monoclinic Eu2InTaO6 (P21/c, monoclinic)
functional: r²SCAN
remark: the magnetic order is undecided
magnetization M: 1.40 μB/atom

orthorhombic CsAu2As (Cmcm, orthorhombic)
functional: r²SCAN
magnetization M: 0.00 μB/atom

Tl2FeVF6 (Immm)
functional: r2SCAN+U
magnetization M: 0.00 μB/atom

LiLa4B3N6 (Im-3m)
functional: PBE
magnetization M: 0.00 μB/atom

tetragonal LuSc2Pt4In (P4/mmm, tetragonal)
functional: r²SCAN
magnetization M: 0.00 μB/atom

cubic LuPt2Zn (Fm-3m, cubic)
functional: r²SCAN
magnetization M: 0.00 μB/atom

NaLi2YP2 (P-3m1)
functional: r²SCAN
magnetization M: 0.00 μB/atom

Li2Ni3RhO6 (C2/m)
functional: r2SCAN+U
magnetization M: 0.00 μB/atom

tetragonal TlFeF4 (P4/mmm, tetragonal)
functional: r2SCAN+U
magnetization M: 0.00 μB/atom

LaZn2Ga2 (I4/mmm)
functional: r²SCAN
magnetization M: 0.00 μB/atom

orthorhombic Pd3Sb (Cmcm, orthorhombic)
functional: PBEsol
magnetization M: 0.00 μB/atom

trigonal Y4Si2BrCl3 (P3m1, trigonal)
functional: HSEsol
magnetization M: 0.00 μB/atom

orthorhombic CsRbMoO4 (Pnma, orthorhombic)
functional: HSE06
magnetization M: 0.00 μB/atom

rhombohedral TiRu2Os3Al4 (R-3m, rhombohedral)
functional: r²SCAN
magnetization M: 0.00 μB/atom

trigonal LiVCl3 (P-31m, trigonal)
functional: r2SCAN+U+rVV10
magnetization M: 0.00 μB/atom

hexagonal Hg2MoSe2 (P63/mmc, hexagonal)
functional: HSEsol
magnetization M: 0.00 μB/atom

Ta5Co3 (I4/mcm)
functional: PBE
magnetization M: 0.00 μB/atom

orthorhombic IrF5 (C2221, orthorhombic)
functional: r²SCAN
magnetization M: 0.00 μB/atom

monoclinic Ba3Co2FeO8 (P21/m, monoclinic)
functional: r2SCAN+U
magnetization M: 0.00 μB/atom

trigonal YFeI (P-3m1, trigonal)
functional: r2SCAN+rVV10
remark: the magnetic order is undecided
magnetization M: 0.39 μB/atom

triclinic Be3P4O13 (P1, triclinic)
functional: r²SCAN
magnetization M: 0.00 μB/atom

Y2FeCrO6 (P21/c)
functional: r2SCAN+U
magnetization M: 0.20 μB/atom

cubic Ti4Nb3Sn (Im-3m, cubic)
functional: PBE
magnetization M: 0.00 μB/atom

cubic NaLiO (P-43m, cubic)
functional: r²SCAN
magnetization M: 0.00 μB/atom

cubic NpIr3 (Pm-3m, cubic)
functional: r²SCAN
magnetization M: 0.00 μB/atom

tetragonal CsZnSb2 (P4/nmm, tetragonal)
functional: r2SCAN+rVV10
magnetization M: 0.00 μB/atom

monoclinic MnVO3(SO4) (P21, monoclinic)
functional: r2SCAN+rVV10
remark: the magnetic order is undecided
magnetization M: 0.00 μB/atom

cubic K3AcO3 (Pm-3m, cubic)
functional: r²SCAN
magnetization M: 0.00 μB/atom

tetragonal Bi(BF4)F2 (P4/nmm, tetragonal)
functional: r²SCAN
magnetization M: 0.00 μB/atom

monoclinic Tl4ZrO4 (C2/m, monoclinic)
functional: r2SCAN+rVV10
magnetization M: 0.00 μB/atom

Cs2LiVO4 (I-4)
functional: r²SCAN
magnetization M: 0.00 μB/atom

cubic Cr2S (Fm-3m, cubic)
functional: r²SCAN
magnetization M: 0.00 μB/atom